First-principles data

At the HSE06 level, ScAl3O6 [R3] shows a calculated bandgap energy of 7.19 eV.

According to HSE06, Ba4GeSiAs8 [I-4] has a calculated bandgap energy of 1.16 eV.

According to DD-r²SCANH with spin-orbit coupling, Zn11SnTe8Se4 [P1] has a calculated bandgap energy of 1.66 eV.

At the HSE06 level, Ba16Hf8S35 [C2] shows a calculated bandgap energy of 1.04 eV.

At the HSE06 level, carbon bisulfide [Cmce] shows a calculated bandgap energy of 3.87 eV.

At the r²SCAN+rVV10 level, Pt9Si2As6 [Fm-3m] shows a calculated bandgap energy of 0.00 eV.

At the HSE06 level, aluminum fluoride oxide [Pnma] shows a calculated bandgap energy of 7.32 eV.

According to HSE06, CdHfTa2O8 [C2/c] has a calculated bandgap energy of 5.68 eV.

At the HSE06 level, Ga4Si9P10Te3 [Pm-3] shows a calculated bandgap energy of 0.90 eV.

At the HSE06 level, double perovskite La2MgIrO6 shows a calculated bandgap energy of 1.56 eV.

At the HSE06 level, GaAs3O9 [Cc] shows a calculated bandgap energy of 4.62 eV.

At the HSE06 level, Ag23Hg(AsO4)7(SO4) [P1] (no spin) shows a calculated bandgap energy of 1.48 eV.

According to HSE06, Ag8CdAl6TcF32 [P-1] has a calculated bandgap energy of 3.06 eV.

At the r²SCAN level, Nb6O [P-1] shows a calculated bandgap energy of 0.00 eV.

At the HSE06 level, CdBe2Se3 [Fdd2] shows a calculated bandgap energy of 3.38 eV.

At the G0W0 with spin-orbit coupling level, RbLiBa2Hg2Se2S2F2 [C2/m] shows a calculated bandgap energy of 2.40 eV.

At the r²SCAN+rVV10 level, CuNbF8 [P-1] shows a calculated bandgap energy of 0.94 eV.

At the r²SCAN+rVV10 level, Li4AgI5 [Pna21] shows a calculated bandgap energy of 3.99 eV.

At the PBE0 level, Hf2GeO6 [C2/c] shows a calculated bandgap energy of 6.35 eV.

According to HSE06, PbCdI4 [I41/a] has a calculated bandgap energy of 3.12 eV.

According to HSE06, ZnBe3Se4 [Pmm2] has a calculated bandgap energy of 3.35 eV.

According to HSE06, RaSnO3 [P63/mmc] has a calculated bandgap energy of 2.78 eV.

At the HSE06 level, BaPb7Zr7TcO24 [R3] shows a calculated bandgap energy of 3.19 eV.

At the r²SCAN level, Na2PbSn(SO4)3 [P213] shows a calculated bandgap energy of 4.86 eV.

According to HSEsol, PbCu16Be7Ge7SiTe32 [P1] has a calculated bandgap energy of 0.79 eV.

At the LDA level, Ni5AlP [P4/mmm] shows a calculated bandgap energy of 0.00 eV.

According to r²SCAN+rVV10, Li8Cu6Te7 [R3] has a calculated bandgap energy of 1.62 eV.

According to r²SCAN, Ni7Ge [Fm-3m] has a calculated bandgap energy of 0.00 eV.

According to HSE06+D3, Cd2SiTe4 [I-4] has a calculated bandgap energy of 1.90 eV.

At the HSE06 level, Na5TlCo2Hf2V6O24 [C2/c] shows a calculated bandgap energy of 3.05 eV.

At the HSE06 level, Al2SiS2 [R-3m] shows a calculated bandgap energy of 1.02 eV.

At the HSE06 level, PbBi7V8O32 [P1] shows a calculated bandgap energy of 2.01 eV.